DFT results

BEEF-vdW predicts that P substituting for Te (site 1 of 4) in WTiMo2Te8 in P-6m2 (1 in 24) has an electronic DOS in a window of about ±0.4 eV centered on the Fermi energy of 0.369 states/eV per atom. AM05 gives La substituting for Y in Mg3Y3PdGa2 in P31m (1 in 9) an electronic DOS in a window of about ±0.4 eV centered on the Fermi energy of 0.740 states/eV per atom. vdW-DF-cx predicts that Ag1 Au7 In2 Sb2 in C2/m has an electronic DOS in a window of about ±0.4 eV centered on the Fermi energy of 0.404 states/eV per atom. r2SCAN gives Te_P (3-fold site) in Ag2 P4 Sr3 Zn2 in P-3m1 (substituted fraction x = 1/12) an electronic DOS in a window of about ±0.4 eV centered on the Fermi energy of 0.213 states/eV per atom.